| crystal | symmetry | system | method | remark | result |
|---|---|---|---|---|---|
| the reaction Al(CH2CHCH2)(C2H5)2* → Al(CH2CHCH2)(C2H5)* + C2H5* on Al-terminated NiAl(100) | - | - | harmonic transition-state theory on optB88-vdW//rev-vdW-DF2 | the same calculation in rev-vdW-DF2 missed its lab check on barriers | log10 of the forward rate constant in s⁻¹ (200 °C) 7.7; log10 of the forward rate constant in s⁻¹ (300 °C) 8.7; log10 of the forward rate constant in s⁻¹ (400 °C) 9.4; log10 of the backward rate constant in s⁻¹ (300 °C, per site at unit coverages) 1.8; log10 of the reaction probability per collision from the gas (300 °C) 0.0 |
| wurtzite GaN | P63mc | B on Ga's site next to B on Ga's site, charge +1, C1 symmetry, local vibrational mode: the 2nd highest of 13 found about its light atoms | DFT (r2SCAN) | further local modes may be missing | share of the mode's kinetic energy (on the defect's B with the shorter distance to its nearest N) 0.68; share of the mode's kinetic energy (on an N 1.53 Å from the defect's B) 0.13; share of the mode's kinetic energy (on an N 1.52 Å from the defect's B, the higher in share of 2 such) 0.08; share of the mode's kinetic energy (on an N 1.52 Å from the defect's B, the lower in share of 2 such) 0.07; angle of the motion from the c axis (for the defect's B with the shorter distance to its nearest N) 18 degrees |
| CH3 adsorbed on Ir(211) precovered with 12.8 F per nm² | - | 1.09 nm² cell | rev-vdW-DF2 | this method missed its lab check on clean surfaces; the layer rearranges into a higher form than its reference, and a lower one may exist | adsorption energy (negative if bound) -2.04 eV; change in adsorption energy from the clean surface (positive if weaker) 0.67 eV |
| indium zinc oxide (amorphous, 1 In per 3 Zn) | - | O atom (bonded to 1 In and 3 Zn; 2.98 Å from the defect) at an O vacancy (charge +2; the missing O was bonded to 1 In and 3 Zn; nearest metals Zn at 2.1 Å, Zn at 2.1 Å, In at 2.5 Å, Zn at 2.8 Å and In at 3.3 Å) | HSE06 on r2SCAN geometries | such values missed their lab check; a learned potential made the glass | quadrupole coupling C_Q of ¹⁷O -2.22 MHz |
| clean monoclinic HfO2(001) surface | - | Ru atom (bonded to 4 O, and to O of the surface) of intact adsorbed RuO4, at a coverage of 0.95/nm² | r2SCAN on r2SCAN+rVV10 geometries | the surface is metastable, as it has a lower form; a bond of the surface opens; less sure, as electrons probably drifted into a level that the hole pulls down | Bader charge of Ru (with the core hole, counting its charge) 1.52 e; adsorbate's gain of Bader electrons with the core hole (which overstates the charge transfer) 0.70 |
| CuAu-I ordered InGaAs2 | P-4m2 | S on As's site next to a vacancy of Ga, an ordered alloy, in its lowest form at each charge | hybrid DFT (HSE06) | not checked against measurements | transition level above the valence band top at a hydrostatic volume change of -1.5% (0/-1) 0.035 eV; transition level above the valence band top at a hydrostatic volume change of +1.5% (0/-1) 0.108 eV; transition level above the valence band top at +2% biaxial strain in the (001) plane (0/-1) 0.148 eV; transition level above the valence band top at -1% strain under uniaxial stress along [100] of the tetragonal cell in the most favourable orientation (0/-1) 0.022 eV; transition level above the valence band top at +1% strain under uniaxial stress along [100] of the tetragonal cell in the most favourable orientation (0/-1) 0.071 eV |
| Si dangling bond with one Ge, one O and one Si neighbour near the interface of HfO2/SiO2 on (001)-oriented Si0.5Ge0.5 strained to Si | - | 0.4 Å into the Si0.5Ge0.5 from interface 4, the lower (001) face of Si0.5Ge0.5 against SiO2, total charge 0, reaction: Si-H + H2O → Si-OH + H2 | HSE06 + transition-state theory with a kT/h prefactor | one path at one site in one model; the molecule starts bonded to another atom; not checked against measurements | log10 of the zero-point-corrected forward rate per second (at 125 °C) -15.4; log10 of the zero-point-corrected forward rate per second (at 400 °C) -3.6 |
| WSi2 | I4/mmm | Bi migration by the vacancy mechanism, on Si's site, paired with a vacancy of Si | RPBE on r2SCAN geometries | not checked against measurements; may not be converged with the cell's size | solute-vacancy binding energy (positive if they attract) 1.21 eV |
| product complex of the gas-phase protolysis Rh(CH2CHCHCH2)Cp + HI → Rh(CH2CHCHCH2)I + CpH | - | singlet spin state | ωB97M-V//ωB97X-D3(BJ) | not checked against measurements | enthalpy at 298 K relative to the separated reactants -44.4 kJ/mol |
| HfZrO4 | Pc | Ta on Hf's site next to a vacancy of O, polar orthorhombic phase, Hf and Zr in alternate (001) planes, charge -3, on the O site with 2 Zr at 2.04 to 2.16 Å and 1 Hf at 2.13 Å, atom: Zr with 6 O at 2.20 to 2.48 Å and 1 Ta at 2.79 Å, 1.8 Å from the defect | r2SCAN ΔSCF | such values missed their lab check, which had only other elements | initial-state part of the Zr 3d shift (relative to the perfect crystal) -1.65 eV |
| reaction Rh(acac)(cod)* → Rh(CH3C(O)CHC(CH2)O)(cod)* + H* on Rh(211) | - | acac: acetylacetonate, cod: 1,5-cyclooctadiene | harmonic transition-state theory on optB88-vdW//rev-vdW-DF2 | the same calculation in rev-vdW-DF2 missed its lab check on barriers | log10 of the forward rate constant in s⁻¹ (200 °C) 8.6; log10 of the forward rate constant in s⁻¹ (300 °C) 9.3; log10 of the forward rate constant in s⁻¹ (400 °C) 9.8; log10 of the backward rate constant in s⁻¹ (300 °C, per site at unit coverages) 4.8 |
| zinc-blende GaP | - | hafnium dopant on a gallium site (Hf_Ga), charge -1, spin 1, about C3v symmetry, nucleus: P with 3 Ga at 2.34 Å and 1 Hf at 2.48 Å, 2.48 Å from the atom with the most spin, mean of 3 alike | hybrid DFT (HSE06) | - | net spin on the atom (in its Voronoi cell) 0.077 electrons; net s spin on the atom (in its PAW sphere) -0.005 electrons; net p spin on the atom (in its PAW sphere) -0.022 electrons; net d spin on the atom (in its PAW sphere) 0.020 electrons |
| aqueous [TaO(C6H5O7)(OH)2]²⁻ | - | octahedral, singlet, ligand bound by 1 alcohol O and 2 carboxyl O, protonated at carboxyl O; ligand, in any protonation state: citrate | ωB97M-V/SMD//B3LYP-D4 with 12 explicit outer waters | - | total intrinsic atomic orbital charge on the outer waters -0.49 e |
| the reaction Co(CO)2* → Co(CO)* + CO* on Al/Co-terminated CoAl(110) precovered with 6.6 CO per nm² | - | 0.91 nm² cell | optB88-vdW//rev-vdW-DF2 | this method puts whole depositions too far uphill; the program warned about an electronic state; the layer rearranges into a higher form than its reference, and a lower one may exist | reaction energy (each species adsorbed separately) 0.15 eV |
| gaseous MnCp(C2H4)(CO)2 | - | name: dicarbonyl(cyclopentadienyl)(ethylene)manganese | G0W0@ωB97X-D3(BJ)//ωB97X-D3(BJ) | not checked against measurements | binding energy of occupied level 19 (counted from the highest, with levels of like energy grouped) 19.4 eV; binding energy of occupied level 20 (counted from the highest, with levels of like energy grouped) 22.9 eV; binding energy of occupied level 21 (counted from the highest, with levels of like energy grouped) 24.0 eV; binding energy of occupied level 22 (counted from the highest, with levels of like energy grouped) 27.4 eV; binding energy of occupied level 23 (counted from the highest, with levels of like energy grouped) 33.8 eV |
| Si(110) with a monolayer of F (one on each outermost Si atom) | - | etch step (*Si)(*SiF)2SiF + NH3(g) → (*Si)(*SiF)2Si(NH2) + HF(g) (NH3 replacing F), 1.25 nm² supercell | RPBE//r2SCAN+rVV10 | r2SCAN+rVV10 missed its lab check on barriers | activation barrier (from the adsorbed state) 1.03 eV; transition-state energy (relative to the separated reactants) 0.84 eV; reverse barrier (from an intermediate) 0.72 eV; overall barrier (largest rise from any state to a later one, desorption included) 1.03 eV |
| Hf + Tl system (two neutral atoms in free space) | - | CM-frame energies, classical scattering off the repulsive wall of the lowest electronic state found | scalar-relativistic MP2 | not checked against measurements; less sure, as one determinant describes the pair poorly | momentum-transfer cross section (at 100 eV) 5.80 Å²; momentum-transfer cross section (at 300 eV) 3.77 Å² |
| rutile TiO2 | P42/mnm, no. 136 | cobalt dopant on a titanium site (Co_Ti), net magnetization 2 μB (q = +1), 1 μB (q = 0) | DD-r2SCAN | one charge is never the lowest (negative U); the same atoms are lower as another defect; depends on the cell's size; such values missed their lab check | effective phonon energy (charge +1, along the +1/0 configuration coordinate) 25 meV; relaxation energy (charge 0, from the geometry of charge +1) 1.14 eV; Huang Rhys factor (charge 0, from the geometry of charge +1) 39; effective phonon energy (charge 0, along the +1/0 configuration coordinate) 24 meV; emission width at 0 K (electron capture at charge +1) 0.46 eV |
| O vacancy with 2 N in place of 2 O beside it near the interface of amorphous Al2O3 on amorphous InGaZnO4 | - | 1.2 Å from interface 1 on the amorphous Al2O3 side | HISS | one site in one model; includes a wider rearrangement of the stack; an unsure charge correction; the same calculation in HSE06 missed its lab check | transition level above valence band of amorphous InGaZnO4 (+5/+4) 1.62 eV; transition level above valence band of amorphous InGaZnO4 (+4/0) 2.14 eV |
| breaking of the silicon-silicon bond in Si(SiH3)F2-SiH3 (a molecular model of silicon) by the OH⁻ ion in water | - | no extra explicit waters, [etchant] = 1 mol/L, by an associative mechanism | PBE0-D3(BJ)/SMD//B3LYP-D4 | this method missed its lab check; in ωB97M-V/SMD it lies below a neighboring minimum, so is no barrier from that side; with so few waters the separated reactants lie too high, so the etchant seems too reactive | Gibbs energy of the third transition state relative to the separated reactants (H transfer, 25 °C) -89.3 kJ/mol |
| Pca21-phase HfO2 doped with 12.5% Y and 6.25% Ti (cation-site basis) and containing 3.12% compensating O vacancies (O-site basis) | - | σ = 0, Hf26Y4Ti2O62 SQS (one configuration), homogeneous P reversal through Pbcm, O anions traversing the metal planes | DFT (r2SCAN) | not checked against measurements; the polar phase is strongly distorted | switching barrier 159.2 meV per formula unit; energy of the reversed state relative to the start, with the dopants left in place 35.3 meV per formula unit; spontaneous polarization (half the charge switched along c) 71.1 μC/cm² |
| indium gallium oxide (amorphous, 1 In per 5 Ga) | - | O atom (bonded to 1 In and 2 Ga; 3.80 Å from the defect) at interstitial H (charge +1; as a hydroxyl; nearest metals Ga at 2.2 Å, Ga at 2.5 Å, In at 2.6 Å, Ga at 2.8 Å and Ga at 3.0 Å) | DFT (r2SCAN) | such values missed their lab check; a learned potential made the glass | quadrupole coupling C_Q of ¹⁷O 6.85 MHz; field-gradient asymmetry η 0.28 |
| zinc blende Zn0.67Mg0.33O with Sr on 4.17% of the cation sites | - | stress-free, one quasi-random Zn30Mg16Sr2O48 cell | HSE06 on r2SCAN+rVV10 geometries | not checked against measurements | highest filled level relative to the wurtzite phase's (aligned at the anions) 0.02 eV; lowest empty level relative to the wurtzite phase's (aligned at the anions) -0.10 eV |
| dissociation of Cr(CO)4(NH3)⁺ into Cr(CO)3(NH3) and CO⁺ in the gas phase | - | - | ωB97M-V//ωB97X-D3(BJ) | not checked against measurements; far from the other functionals; the double hybrid and the other functionals disagree; a ground state's spin is unsure | dissociation energy at 0 K 9.18 eV |
| gas-phase reaction HfCpMe3 → HfCpMe2 + Me | - | - | a collision-limit estimate on ωB97M-V//PBE0-D3(BJ) | not checked against measurements | log10 of an upper bound on the high-pressure rate constant in s⁻¹ (200 °C) -18.5; log10 of an upper bound on the high-pressure rate constant in s⁻¹ (300 °C) -12.2; log10 of an upper bound on the high-pressure rate constant in s⁻¹ (400 °C) -7.7 |
| gallium zinc oxide (amorphous, 5 Ga per 1 Zn) | - | O atom (bonded to 2 Ga and 1 Zn; 3.44 Å from the defect) at an O vacancy (charge +2; the missing O was bonded to 2 Ga and 1 Zn; nearest metals Ga at 2.0 Å, Ga at 2.1 Å, Zn at 2.5 Å, Ga at 3.6 Å and Zn at 3.7 Å) | DFT (r2SCAN) | not checked against measurements; a learned potential made the glass; without the cell's charged background, about 0.2 eV higher per unit of positive charge; with the core hole its sign may differ | initial-state O 1s binding-energy shift (relative to its element's mean in the defect-free film) -0.08 eV; initial-state O 1s binding-energy shift (relative to the same atom without the defect) 0.08 eV |
| SiHI2–H bond-breaking step SiH2I2* → SiHI2* + H* on Si-terminated TaSi2(10-12) with 7.9 CH3O nm⁻² preadsorbed | - | 1.53 nm² surface supercell | optB88-vdW//rev-vdW-DF2 | the same calculation in rev-vdW-DF2 missed its lab check on clean surfaces' barriers; the layer has a lower arrangement that the search missed; the surface itself rearranges; counts from the reactant's rearranged layer; the top may be too high, as its layer is in a higher form than the reactant's; the search may have missed a lower arrangement of the layer; may include a further rebuilding of the surface | energy of the transition state relative to the gas-phase reactant 0.95 eV |
| orthorhombic Hf0.5Zr0.5O2 between TiN(111) electrodes with 5.6 more O per nm² | - | N on O's site (1.5 Å outside the electrode's outer plane that the polarization points towards; nearest its centre are N at 0.0 Å, Ti at 2.1 Å and Hf at 2.1 Å) in a stack | PBEsol on r2SCAN geometries | atoms' shifts narrowly missed their lab check; one small model of the interface; the oxide has a head-to-head domain wall | initial-state Ti 2p binding-energy shift caused by the defect (one atom 2.1 Å from the defect's centre) -0.13 eV; initial-state Hf 4f binding-energy shift caused by the defect (one atom 2.1 Å from the defect's centre) -0.44 eV; initial-state Ti 2p binding-energy shift caused by the defect (one atom 2.2 Å from the defect's centre) -0.02 eV; initial-state Hf 4f binding-energy shift caused by the defect (one atom 2.2 Å from the defect's centre) -0.21 eV; initial-state Ti 2p binding-energy shift caused by the defect (one atom 2.3 Å from the defect's centre) 0.00 eV; initial-state O 1s binding-energy shift caused by the defect (mean over 2 atoms 2.8 Å from the defect's centre) -0.10 eV |
| gaseous TeF5 | - | name: tellurium pentafluoride | G0W0@ωB97X-D3(BJ)//ωB97X-D3(BJ) | not checked against measurements | binding energy of occupied level 1 (counted from the highest, with levels of like energy grouped) 12.1 eV; binding energy of occupied level 2 (counted from the highest, with levels of like energy grouped) 15.6 eV; binding energy of occupied level 3 (counted from the highest, with levels of like energy grouped) 16.0 eV; binding energy of occupied level 4 (counted from the highest, with levels of like energy grouped) 16.3 eV; binding energy of occupied level 5 (counted from the highest, with levels of like energy grouped) 16.7 eV; binding energy of occupied level 6 (counted from the highest, with levels of like energy grouped) 17.2 eV |
| (101) surface of α-cristobalite SiO2 with a single-silanol density of 4.9 nm⁻² | - | O atom (in a molecule with no bond to the surface; bonded to C and Si; accepting an H bond from O; one of 2 alike) of intact adsorbed SiMe2(OMe)2, at a coverage of 0.61/nm² | r2SCAN ΔSCF on r2SCAN+rVV10 geometries | not checked against measurements | core-level O 1s binding-energy shift (relative to O bonded to C and Si in gaseous SiMe2(OMe)2) 0.47 eV; initial-state part of the O 1s shift (relative to O bonded to C and Si in gaseous SiMe2(OMe)2) 1.29 eV; final-state (screening) part of the O 1s shift (relative to O bonded to C and Si in gaseous SiMe2(OMe)2) -0.82 eV |
| oxygen vacancy in amorphous indium–hafnium–zinc oxide (In:Hf:Zn atomic ratio 3:1:2) | - | mean across 3 O positions with 4-fold coordination by In | hybrid DFT (HSE06) | a learned potential made the glass; probably too shallow; leaves out levels buried in the valence band; some of its traps are shallow in r2SCAN, and may ionise in a larger cell | filled Kohn-Sham defect level relative to the conduction band minimum (charge 0) -1.53 eV |
| wurtzite Al0.75Sc0.25N alloyed with Zn and Hf at 8.33% and 8.33% of the cation sites, respectively | - | unstressed, one Al28Sc12Hf4Zn4N48 SQS, uniform polarity inversion across the flat-layer hexagonal state | DFT-PBEsol | not checked against measurements | switching barrier 49.5 meV per formula unit; energy of the reversed state relative to the start, with the dopants left in place 4.9 meV per formula unit; spontaneous polarization (half the charge switched along c) 106.5 μC/cm² |